Simulation summary

| Compound | Theory | Remark | Result |
|---|---|---|---|
| gas-phase reaction PBr3 + NH3 → PBr2(NH2) + HBr | ωB97M(2)//PBE0-D3(BJ) | not checked against measurements | reaction enthalpy change, ΔH_rxn (298 K) 3.2 kJ mol⁻¹ |
| gas-phase reaction Al(CH3CH(CH2)CH3)2(MeCp) → Al(MeCp) + CH3CH(CH3)CH2CH2CH(CH3)CH3 | r2SCAN+rVV10//PBE0-D3(BJ) | not checked against measurements | molar enthalpy of reaction at 298 K 48.1 kJ mol⁻¹ |